| compound | space group | case | theory | calculated band gap [eV] | lab value |
|---|---|---|---|---|---|
| hexagonal CW | - | +1% (0001) biaxial strain, out-of-plane dimension fixed | r²SCAN | 0.00 | unstrained CW (P-6m2): band gap = 0 eV (a metal, no gap) |
| CO6Si2 | No. 21 | - | HSE06 | 7.81 | - |